First-principles data

La2Pd2Zn15 [R-3m]; r²SCAN; volume-normalised absorption cross-section of a small spherical particle in water over 400–700 nm 17 μm²/μm³; volume-normalised absorption cross-section of a small spherical particle in water over 700–1350 nm 3.7 μm²/μm³
Mg4Zn3Sn [P4/mmm]; r²SCAN; volume-normalised absorption cross-section of a small spherical particle in water over 400–700 nm 8.1 μm²/μm³; volume-normalised absorption cross-section of a small spherical particle in water over 700–1350 nm 1.9 μm²/μm³
K2N3 [Fdd2]; r2SCAN+rVV10; volume-normalised absorption cross-section of a small spherical particle in water over 400–700 nm 13 μm²/μm³; volume-normalised absorption cross-section of a small spherical particle in water over 700–1350 nm 30 μm²/μm³
AgGa5 [P4/mmm]; r²SCAN; volume-normalised absorption cross-section of a small spherical particle in water over 400–700 nm 2.7 μm²/μm³; volume-normalised absorption cross-section of a small spherical particle in water over 700–1350 nm 0.85 μm²/μm³
CuNi3Se8 [C2/m]; r²SCAN; volume-normalised absorption cross-section of a small spherical particle in water over 400–700 nm 20 μm²/μm³; volume-normalised absorption cross-section of a small spherical particle in water over 700–1350 nm 4.5 μm²/μm³
YScCo2Ge2 [P-3m1]; r²SCAN; volume-normalised absorption cross-section of a small spherical particle in water over 400–700 nm 16 μm²/μm³; volume-normalised absorption cross-section of a small spherical particle in water over 700–1350 nm 6.9 μm²/μm³
SrScSb [P4/nmm]; r2SCAN+rVV10; volume-normalised absorption cross-section of a small spherical particle in water over 400–700 nm 11 μm²/μm³; volume-normalised absorption cross-section of a small spherical particle in water over 700–1350 nm 8.4 μm²/μm³
Lu5Re2C7 [Cmmm]; r²SCAN; volume-normalised absorption cross-section of a small spherical particle in water over 400–700 nm 13 μm²/μm³; volume-normalised absorption cross-section of a small spherical particle in water over 700–1350 nm 6.1 μm²/μm³
ordered BaIn3.5Ga0.5 [P-4m2]; r²SCAN; volume-normalised absorption cross-section of a small spherical particle in water over 400–700 nm 12 μm²/μm³; volume-normalised absorption cross-section of a small spherical particle in water over 700–1350 nm 4.9 μm²/μm³
Ag3GeO4 [P-43n]; r²SCAN; volume-normalised absorption cross-section of a small spherical particle in water over 400–700 nm 8.6 μm²/μm³; volume-normalised absorption cross-section of a small spherical particle in water over 700–1350 nm 4.7 μm²/μm³
Pd7Zn [Fm-3m]; r²SCAN; volume-normalised absorption cross-section of a small spherical particle in water over 400–700 nm 18 μm²/μm³; volume-normalised absorption cross-section of a small spherical particle in water over 700–1350 nm 3.1 μm²/μm³
Y2Ru2CP2 [C2/m]; r²SCAN; volume-normalised absorption cross-section of a small spherical particle in water over 400–700 nm 15 μm²/μm³; volume-normalised absorption cross-section of a small spherical particle in water over 700–1350 nm 5.4 μm²/μm³
Sr2LaNi4Ga2 [C2/m]; r²SCAN; volume-normalised absorption cross-section of a small spherical particle in water over 400–700 nm 22 μm²/μm³; volume-normalised absorption cross-section of a small spherical particle in water over 700–1350 nm 6.2 μm²/μm³
LaPd2Au3 [P6/mmm]; r²SCAN; volume-normalised absorption cross-section of a small spherical particle in water over 400–700 nm 18 μm²/μm³; volume-normalised absorption cross-section of a small spherical particle in water over 700–1350 nm 5.1 μm²/μm³
PdCu4Sb [F-43m]; r²SCAN; volume-normalised absorption cross-section of a small spherical particle in water over 400–700 nm 18 μm²/μm³; volume-normalised absorption cross-section of a small spherical particle in water over 700–1350 nm 4.6 μm²/μm³
NbNiPd2 [Pmmn]; r²SCAN; volume-normalised absorption cross-section of a small spherical particle in water over 400–700 nm 8.3 μm²/μm³; volume-normalised absorption cross-section of a small spherical particle in water over 700–1350 nm 3.0 μm²/μm³